First-principles data

PBEsol ΔSCF on r2SCAN+rVV10 geometries run on bare (10-10) face of beta-Si3N4, Si atom (in ClH2Si; bonded to 2 H and Cl, and to N of the surface) of reacted SiH2Cl2 (split into ClH2Si (on N) and Cl (on Si)), adsorbed at an areal density of 0.76/nm² (remark: not checked against measurements; other products may be lower) finished: ΔBE(Si 2p3/2) vs. Si bonded to 2 H and 2 Cl in SiH2Cl2(g) = -1.64 eV